* bare Ru(0001) versus amorphous SiO2 with 4.1 OH per nm², initial uptake of tricarbonyl(trimethylenemethane)ruthenium after the inhibitor benzenethiol (100 Pa; a full layer wherever it stays), precursor at 10 Pa: transition-state theory on rev-vdW-DF2//r2SCAN+rVV10 (no better than guessing on published processes) (remark: this method missed its lab check on sticking probabilities; first steps on ideal surfaces, not a film's selectivity; one patch of a glass that a learned potential made; the reference surface relaxed to a lower form; the slab has a lower form; this approach missed its lab check on selectivity; uptake on Ru(0001) is rough) lg of the substrate-to-substrate uptake rate ratio, Ru(0001) divided by SiO2, T = 150 °C -5.5